{"formula": "In_Ni in FM Ni(100) (site depth 1.7 Å)", "xc": "BEEF-vdW on rescaled rev-vdW-DF2 geometries", "remark": "the same calculation in rev-vdW-DF2 missed its lab check on pure metals", "substitution energy of In for Ni (In referenced to gas-phase InH3 minus 3/2 H2, Ni to ferromagnetic bulk Ni) [eV]": -1.66, "segregation energy E_seg with respect to the same type of site at a depth of 5.2 Å (negative if this site is favoured) [eV]": 0.07}
{"formula": "substitutional H on a top-layer Si site of the Mo/Si-terminated tetragonal MoSi2(110) surface", "case": "vacancy formation included, H at the side of the vacancy", "xc": "rev-vdW-DF2", "remark": "this method missed its lab check on pure metals", "substitution energy of H for Si, H from gaseous ½ H2, Si returned to solid Si [eV]": 0.96, "segregation energy E_seg with respect to the same type of site at a depth of 4.5 Å (negative if this site is favoured) [eV]": -1.31}
{"formula": "Ni at one outermost-plane Si site of the Si-terminated C49-TiSi2(021) slab", "case": "a < c < b, Ni relaxes away from the substitutional site", "xc": "r²SCAN+rVV10 on rescaled rev-vdW-DF2 geometries", "remark": "the same calculation in rev-vdW-DF2 missed its lab check on pure metals; the real surface would probably be partly covered by its own adatoms", "E_sub (Ni replacing Si, vs. solid Si and FM solid Ni) [eV]": 0.68}
{"formula": "F_Al defect in the topmost plane of the Al-terminated (100) surface of NiAl", "xc": "BEEF-vdW on rescaled rev-vdW-DF2 geometries", "remark": "the same calculation in rev-vdW-DF2 missed its lab check on pure metals; the clean slab may be magnetic; metastable, as the impurity lies over 1 eV lower away from the site", "substitution energy ΔE_sub (F source: HF gas minus 0.5 H2, Al sink: solid Al) [eV]": 1.64}